Crystal, Symmetry, Method, ρ(300 K) [μΩ-cm]
ScZn2Si, P4/mmm, PBEsol, 9